DFT results

crystal, symmetry, system, functional, remark, result
HgCd₅STe₅, "Pmm2, no. 25", -, DFT-r2SCAN, -, volume 33.5 Å³ per atom
BiNaBaS₃, "P2₁/m, no. 11", -, DFT-PBEsol, -, mean electron mass 0.29 electron masses
Pd₂Pt₂Ba₂P₃, "I4̄m2, no. 119", -, HSE12s, -, density of states within about 0.2 eV of the Fermi level 0.305 states/eV per atom
Zn₂Au₃Cu₃Ba₈, "P1, no. 1", -, SG4, -, density of states within about 0.4 eV of the Fermi level 0.752 states/eV per atom
NiRuIrMgC, "Pmmm, no. 47", -, DFT-HSE06, -, volume 12.3 Å³ per atom
Mo₂WSe₂Te₄, "P3m1, no. 156", -, BEEF-vdW, -, volume 26.0 Å³ per atom
SnAu₂Sb₂, "R3̄m, no. 166", +3% equibiaxial strain in (0001), MACE-MPA-0 (machine-learned potential), -, volume 25.2 Å³ per atom
Co₈W₃Ti, "P3m1, no. 156", -, vdW-DF, -, net moment 0.01 μB per atom
Pt₃PdGe₈, "Pm3̄m, no. 221", -, TM, -, refractive index at 193 nm 1.318; extinction coefficient at 193 nm 2.806
Sn₆N₆TeS₂, "P3̄1m, no. 162", -, PET-MAD-S 1.6 (machine-learned potential), without LO-TO splitting, top optical phonon 660 cm⁻¹
SiGe₉, "I4̄m2, no. 119", -, MACE-MPA-0 (machine-learned potential), -, energy of formation 0.01 eV per atom
NdSb₂O₄Cl, "P4/mmm, no. 123", -, PBEsol+SOC, -, net moment 0.36 μB per atom
VAgF₆, "R3̄, no. 148", -, HSE12, -, theoretical smallest direct gap 3.177 eV
CoKO₂, "R3̄m, no. 166", -, DFT (LDA), doubtful: it includes the strain energy of another functional's geometry, energy of formation -1.49 eV per atom
Sn₂IrU, "Immm, no. 71", -, PET-OMat-S (machine-learned potential), -, volume 23.3 Å³ per atom
AlZnTi, "P6₃/mmc, no. 194", -1% axial strain in the [11̄00] direction, DFT (LDA), -, volume 14.6 Å³ per atom